Calculations on Sn2P2S6 (P21/c) (at 300 K) with r2SCAN meta-GGA yield a median mean free path of heat-carrying phonons of 6.8 nm, a median heat-carrier speed of 1.6 km s⁻¹ and a median τph (heat carriers) of 3.4 ps. Calculations on conduction electrons in Y5ScN6 (C2/m, No. 12) with r2SCAN+SOC (remark: The undoped crystal's own electrons and holes change the coefficient by 10 μV/K or more up to 10¹⁸ per cm³ at 600 K and up to 10¹⁹ at 900 K, and the second set's often at heavier doping and lower temperature too. Those values hang on the gap, and on giving electrons and holes the same relaxation time. r2SCAN usually makes a gap too narrow. HSE06 gives these bands a gap of 1.05 eV) yield a peak thermoelectric power factor per relaxation time at 300 K of 9.4 ×10¹⁰ W/(m K² s), a peak thermoelectric power factor per relaxation time at 600 K of 25 ×10¹⁰ W/(m K² s) and a peak thermoelectric power factor per relaxation time at 900 K of 45 ×10¹⁰ W/(m K² s). Calculations on Al8C3N4 (R-3m, No. 166) (at 600 K) with r2SCAN meta-GGA yield a 100 × F_cubic/F_harmonic at classical thermal displacements of 19, a percentage of the inverse lifetime of heat-carrying phonons due to four-phonon collisions of 8 and an off-diagonal contribution to lattice thermal conductivity in percent of 3. With r2SCAN meta-GGA, we obtain for herbertsmithite (Cu3Zn(OH)6Cl2) a root-mean-square displacement of Cu along one axis at 298 K of 0.097 angstrom, a root-mean-square displacement of Zn along one axis at 298 K of 0.101 angstrom, a root-mean-square displacement of O along one axis at 298 K of 0.099 angstrom, a root-mean-square displacement of H along one axis at 298 K of 0.158 angstrom and a root-mean-square displacement of Cl along one axis at 298 K of 0.119 angstrom. Calculations on MnSnS3 (Pnma, No. 62) (at 300 K) with r2SCAN+rVV10 yield a median mean free path of heat-carrying phonons of 6.8 nm, a median heat-carrier speed of 1.8 km s⁻¹ and a median τph (heat carriers) of 3.9 ps. With r2SCAN and r2SCAN+rVV10, we obtain for SrAgSbTe3 (P21/m, No. 11) a static k value of 45.6. With r2SCAN meta-GGA, we obtain for ZrOSe (P213) (remark: signs depend on the cell's orientation) a piezoelectric charge coefficient d14 of -5.7 pC/N. Calculations on AgGaTe2 (R3m) (at 300 K) with r2SCAN+rVV10 yield a 100 × F_cubic/F_harmonic at classical thermal displacements of 25, a percentage of the inverse lifetime of heat-carrying phonons due to four-phonon collisions of 33 and an off-diagonal contribution to lattice thermal conductivity in percent of 4. With r2SCAN+SOC, we obtain for LiBaGe2 (Pnma, No. 62) (remark: The undoped crystal's own electrons and holes change the coefficient by 10 μV/K or more up to 10²¹ per cm³ at 300 K, up to 10²¹ at 600 K and up to 10²¹ at 900 K, and the second set's often at heavier doping and lower temperature too. Those values hang on the overlap, and on giving electrons and holes the same relaxation time. r2SCAN can close a real gap. HSE06 gives these bands no gap) a thermoelectric power of the undoped crystal at 300 K of 1 uV/K, a thermoelectric power of the undoped crystal at 600 K of 2 uV/K and a thermoelectric power of the undoped crystal at 900 K of 4 uV/K. Calculations on CaV3O8 (C2/m, No. 12) with PBEsol+U (remark: without LO-TO splitting) yield a highest phonon wavenumber at q = 0 (without LO–TO splitting) of 961 cm-1. With r2SCAN+U, we obtain for Zn2Ni3O8 (P63mc) (at 300 K) a 100 × F_cubic/F_harmonic at classical thermal displacements of 13, a percentage of the inverse lifetime of heat-carrying phonons due to four-phonon collisions of 4 and an off-diagonal contribution to lattice thermal conductivity in percent of 2. With r2SCAN+U and PBEsol+U, we obtain for thiospinel FeSc2S4 an ε∞ of 8.07, an ε0 − ε∞ of 9.12, a refr. index of 2.84, an optical anisotropy Δn of 0.000, a below-bandgap Fresnel reflectance of 0.230 and an electronic polarisability of 24.7 Å³ per formula unit.